orthorhombic SnPbO2 in Cmc21, no. 36, (001)-plane biaxial strain: +4.5%, cell clamped out of plane | rev-vdW-DF2 | hole effective mass (harmonic mean over directions) 1.679 m0 | strain energy per atom 20.86 meV/atom | average in-plane stress (tensile positive) 3.915 GPa
Hg4Zn4S5Se3 in Cm | WC | electron band mass 0.07 m0
NaPb in P4/mmm | r2SCAN | Θ_D (elastic) 163.9 K
gamma-stannous fluoride, (001)-plane biaxial strain: +1% | LDA | calculated minimum direct band gap 3.658 eV
MnFe2Co in Pmmm | MEAM (force field) | Voigt–Reuss–Hill shear modulus 49.27 GPa | modulus of elasticity (Hill average) 135.8 GPa
V2Fe2O3F9 in P1 | PBE+U | magnetic moment 0.1 μB/atom
TiSi2O6 in C2, -1.6% biaxial strain in the (001) plane | rigid-ion Morse (force field) | mean atomic volume 14 Å3/atom
tetragonal MgCdO2 in P4/mmm, no. 123 | rev-vdW-DF2 | mass per unit volume 5.685 g/cm3 | mean nearest-neighbour distance 2.116 angstrom | unit-cell parameter a 3.958 angstrom | lattice parameter c 3.146 angstrom | ⟨d⟩ from the Cd site to its 4 NNs 2.528 angstrom